RPBE gives isolated Al(ads) on biaxially strained Cu(110) (ε = −3%, compressive) (remark: the same calculation in r2SCAN+rVV10 missed its lab check on metal adatoms; the adatom is metastable, as it's lower once it enters or rearranges the surface) an atomic adsorption energy with respect to the isolated atom (negative means binding) of -3.400 eV.

PBEsol gives isolated Ag(ads) on biaxially strained Pt(111) (ε = −3%, compressive) (remark: the same calculation in r2SCAN+rVV10 missed its lab check on metal adatoms) an atomic adsorption energy with respect to the isolated atom (negative means binding) of -2.785 eV.

RPBE gives the Mo adatom on pseudomorphic 2 ML W/Ru(0001) (remark: the same calculation in r2SCAN+rVV10 missed its lab check on metal adatoms; probably depends on the cell's size; the added element's arrangement is assumed) an atomic adsorption energy with respect to the isolated atom (negative means binding) of -4.823 eV.